{"formula": "Sr2Tc3O8", "sg": "Cmmm", "case": "(10-1) surface", "xc": "r2SCAN meta-GGA", "remark": "may be polar", "specific surface energy [J m-2]": 1.36}